Calculated properties

cyclo[CH<sub>2</sub>CH<sub>2</sub>CH<sub>2</sub>CHCH]* + * → cyclo[CH<sub>2</sub>CH<sub>2</sub>CHCHCH]* + H* over Ir(111) / harmonic transition-state theory on optB88-vdW//rev-vdW-DF2 (remark: the same calculation in rev-vdW-DF2 missed its lab check on barriers) / lg(k<sub>fwd</sub>/s⁻¹) at 200 °C 7.9 / lg(k<sub>fwd</sub>/s⁻¹) at 300 °C 8.9 / lg(k<sub>fwd</sub>/s⁻¹) at 400 °C 9.7 / common logarithm of the rate constant of the back reaction in s⁻¹ per site, at 300 °C and unit coverages 6.3 / log10 of the reactive uptake coefficient per gas-surface collision at T = 300 °C 0.0
a 5-atom Ta cluster on bare monoclinic HfO2(-111), unreacted with the surface / PBEsol (remark: the same calculation in r2SCAN+rVV10 missed its lab check) / energy of the heaped or upright form less the flat-lying form -1.07 eV